Calculated properties

## 4H-SiC, silicon-site beryllium complexed with silicon-site phosphorus, charge-state-specific ground-state geometry
HSE results
remark: not checked against measurements
algebraically smallest eigenvalue of P$_{ij}$, the elastic dipole tensor, in the 0 charge state (positive if the crystal expands): -6.3 eV
intermediate eigenvalue of the elastic dipole tensor in charge state 0 (positive for lattice expansion): -3.8 eV
largest principal value of the elastic dipole tensor in charge state 0 (positive for lattice expansion): -2.9 eV

## α-Al2O3 [R-3c], Hf on Al's site next to Mg on Al's site, charge -1, spin 1/2, about C3 symmetry, nucleus: O with 2 Al at 1.82 Å, 1 Mg at 2.13 Å and 1 Hf at 2.14 Å, 2.14 Å from the atom with the most spin, mean of 3 alike
r2SCAN on HSE06 geometries results
remark: in a test radical the isotropic part was over 25% off the all-electron value
¹⁷O A$_{iso}$: -13.8 MHz
anisotropic part b of the ¹⁷O hyperfine interaction (A∥ = a$_{iso}$ + 2b): -2.68 MHz

## aminated m-HfO$_2$(001) with 3.8 bridging NH$_2$/nm² and 3.8 bridging OH/nm², surface Hf atom (bonded to 6 O, and to O of the adsorbate; 1.6 Å below the adsorbate-free surface's top heavy atom) beside reacted atomic O (turned into H2NO (with NH2 from the slab, on Hf)), coverage = 0.95/nm2
HSE06 ΔSCF on r2SCAN+rVV10 geometries results
remark: its lab check passed, but had no case like this; the surface is metastable, as it has a lower form; its calibration, in a metal, may not carry over; other products may be lower; less sure for a transition metal in a compound
binding energy E$_b$ of the hafnium 4f7/2 level with respect to the vacuum level of the surface without adsorbates (calibrated to one measured line): 20.78 eV

## amorphous In-Ga-Zn oxide (In:Ga:Zn = 1:1:2), Ga atom (bonded to 4 O at 1.82 to 1.90 Å), defect-free, quenched sample 7
r²SCAN results
remark: such values missed their lab check; a learned potential made the glass; the sign means little, as η is near 1
⁷¹Ga quadrupole coupling C_Q (eQV_zz/h): -10.6 MHz
electric field gradient asymmetry parameter: 0.99

## In-Ga-Zn oxide (amorphous, 1:1:4 metal atomic ratio), O atom (bonded to 1 In, 1 Ga and 2 Zn at 1.88 to 2.35 Å), quenched sample no. 6, free of defects
HSE06 on r2SCAN geometries results
remark: such values missed their lab check; a learned potential made the glass; the sign means little, as η is near 1
¹⁷O quadrupolar coupling constant C_Q: -3.10 MHz

## (Al, Mo):Hf$_{0.5}$Zr$_{0.5}$O$_2$, antipolar orthorhombic Pbca, Al/(all cations) = 12.5%, Mo/(all cations) = 6.25%, fully relaxed, single Hf$_{13}$Zr$_{13}$Al$_4$Mo$_2$O$_{64}$ SQS
r2SCAN+rVV10 results
remark: not checked against measurements
energy referenced to the polar Pca21 structure: 30.0 meV per formula unit

## entrance-channel complex of the gas-phase In(OH)$_2$F + H$_2$O → In(OH)$_3$ + HF protolysis, multiplicity: singlet
ωB97M-V//ωB97X-D3(BJ) results
remark: not checked against measurements
298 K enthalpy referenced to the isolated reactants: -76.8 kJ/mol

## otherwise clean Si(111)-2×2 with adatoms, reaction I* + H* → HI(g) (recombinative desorption) at an adatom and the nearest rest atom (Ge-I and Ge-H), 1.54 nm² surface cell
RPBE//r2SCAN+rVV10 results
remark: not checked against measurements
reaction energy with products at infinite separation: 1.44 eV

## substitutional Cr on the W site of freestanding single-layer Janus WSSe (2H phase)
r2SCAN+rVV10 + SOC results
remark: such values missed their lab check
(-1/-2) double acceptor level above the valence band: 2.33 eV
(-1/-2) double acceptor level below the conduction band: -0.76 eV
defect level ε(-1/-2) with respect to the vacuum level: -3.09 eV

## atomic N adsorbed on fluorinated bixbyite Y2O3(111), with 9.3 F per nm², coverage 0.52 per nm²
RPBE-D3//r2SCAN+rVV10 results
remark: not checked against measurements; one of several forms of this termination; a bond of the surface opens
energy of adsorption, negative when adsorption is favorable: -1.61 eV
adsorption energy E$_{ads}$, with ½ E(N$_2$) as the adsorbate reference: 3.45 eV

## Ru_N in free-standing monolayer h-BN
dielectric-dependent range-separated hybrid r2SCAN results
remark: the conduction band edge is a weakly bound state; such values missed their lab check
(+1/0) donor level below the conduction band: 5.62 eV
(0/-1) acceptor level below the conduction band: 2.56 eV

## Al- and P-codoped o-Hf$_{0.5}$Zr$_{0.5}$O$_2$ (Pca2₁), Al at 6.25% and P at 6.25% of the cation sublattice, zero external stress, one Hf$_{14}$Zr$_{14}$Al$_2$P$_2$O$_{64}$ SQS supercell, one domain, index 1 for the long axis and 3 for the polar axis, pointing along P relative to fluorite
r2SCAN+rVV10 results
remark: functionals disagree widely
electronic (clamped-ion) part of the piezoelectric coefficient e33: 0.45 C/m²
ionic contribution to the piezoelectric coefficient e33: -1.25 C/m²

## β-Ga$_2$O$_3$ [C2/m], zinc interstitial, +2 charge state, 1 × 10²⁰ defects per cm³, excluding scattering by free carriers, isotropic average
r2SCAN + T-matrix and Boltzmann transport results
remark: this method missed its lab check on dopants that give free carriers; the defect's scattering is probably a little low
LTC at 300 K with the defect modelled as massless and altering only the interatomic force constants: 13.9 W/(m·K)

## amorphous indium-zinc oxide (5:1 In:Zn), O atom (neighbours In at 2.14 Å (which has 6 O), In at 2.19 Å (6 O), In at 2.21 Å (6 O), In at 2.24 Å (4 O); 2.81 Å from the defect) at an O vacancy with one H 2.5 Å away (charge 0; as H on metal; the missing O was bonded to 3 In and 1 Zn; the metals nearest to the vacant site are In at 2.0 Å, In at 2.4 Å, In at 2.5 Å, In at 2.5 Å and Zn at 3.7 Å)
LAK on r2SCAN geometries results
remark: a learned potential made the glass; it may ionize in a larger cell; this form is never the stable one in HSE06
s-orbital spin population in the atom's PAW sphere: 0.007 electrons
n$_p$↑ − n$_p$↓ within the atomic PAW sphere: 0.057 electrons

## O vacancy with added H near the amorphous HfO$_2$/amorphous Al$_2$O$_3$ interface, 0.1 angstroms inside the Al$_2$O$_3$ (amorphous) from interface 1
HSE results
remark: one site in one model; one charge is only metastable; the glass itself may hold the carrier; the passivant doesn't stay bonded at the defect; the defect moves or rebonds away from this site; a nearby site is lower; a lower state of another sort isn't counted; includes a wider rearrangement of the stack; its depth differs with its charge; this method missed its lab check
+3/+2 CTL referenced to the VBM of amorphous HfO$_2$: 5.45 eV

## Ta$_2$C [P$\bar{3}$m1], carbon-site tin, chemical potentials bounded by the elemental phases or spontaneous vacancy formation, competing compounds not considered
optB86b-vdW on r2SCAN geometries results
remark: not checked against measurements
heat of solution of bulk tin at the Ta-rich limit: 7.14 eV
heat of solution of bulk tin at the C-rich limit: 9.13 eV

## free-standing (001) slab of monoclinic (P21/c) ZrO$_2$ with 6 cation layers, 2×1, bare film, 2 substitutional N on O sites and 1 O vacancy in each 54 Å² cell, dopants in the surface-most cation layer
PBEsol on r2SCAN+rVV10 geometries results
remark: the same calculation in r2SCAN+rVV10 missed its lab check; the doped film is only metastable with the dopants in the middle
dopant segregation energy with respect to the film centre (negative if favourable): -0.534 eV per N

## N on O's site with added H near the interface of amorphous Al2O3 on β-Ga2O3(-201), 3.3 Å into the β-Ga2O3 from interface 1
r²SCAN results
remark: one site in one model; the same calculation in HSE06 missed its lab check
(+2/0) charge transition level above the VBM of β-Ga$_2$O$_3$: 0.29 eV

## In-Ga-Zn oxide (amorphous, 2:3:1 metal atomic ratio), Ga atom (with a share of the trapped electrons; neighbours O at 1.83, 1.90 and 1.90 Å; nearest metal In at 2.59 Å; 2.18 Å from the defect) at an O vacancy (charge 0; the missing O was bonded to 2 In, 1 Ga and 1 Zn; nearest metals In at 1.9 Å, Ga at 2.2 Å, Zn at 2.4 Å, In at 2.8 Å and Ga at 3.5 Å)
LAK on r2SCAN geometries results
remark: such values missed their lab check; a learned potential made the glass
⁷¹Ga quadrupole coupling C_Q (eQV_zz/h): -16.5 MHz
electric field gradient asymmetry parameter: 0.42

## HO$_2$⁻-mediated oxidation of the Si-Si bond of SiH$_3$-SiH$_3$ (cluster model for Si) in water, 4 additional explicit waters, etchant concentration 1 mol L⁻¹, via a stepwise oxidation mechanism, not the lowest route located
PBE0-D3(BJ)/SMD//B3LYP-D4 results
remark: this method missed its lab check
activation free energy at 25 °C (largest rise from the reactants or any earlier minimum): 51.8 kJ/mol

## entrance-channel complex of the gas-phase W(CH$_3$)$_3$Cl$_3$ + Al(CH$_3$)$_3$ → W(CH$_3$)$_4$Cl$_2$ + Al(CH$_3$)$_2$Cl exchange reaction, multiplicity: singlet
PBE0-D3(BJ)//ωB97X-D3(BJ) results
remark: not checked against measurements
298 K enthalpy referenced to the isolated reactants: -39.3 kJ/mol

## ZnSe, selenium-site chlorine complexed with selenium-site nitrogen, charge 0, Cs symmetry, local vibrational mode: the 3rd highest of 4, mainly a stretch of Zn-N
PBEsol at r2SCAN's lattice results
harmonic wavenumber for a supercell of 64 lattice sites with single-k-point sampling: 499 1/cm

## isolated Au adatom at the B-type step (triangular microfacet) on Hf(0001)
r2SCAN+rVV10 results
remark: the slab's magnetism may be an artefact
energy at the lower step edge relative to the terrace: -0.356 eV

## interstitial H in amorphous SnO2, 156-atom sample no. 1, Fermi level at the conduction band minimum, against ½H2
HISS results
remark: a learned potential made the glass; not checked against measurements
site-minimum formation energy, charge +1: -1.52 eV
formation energy at the most stable site in charge state -1 (hydride only at charge -1): 0.11 eV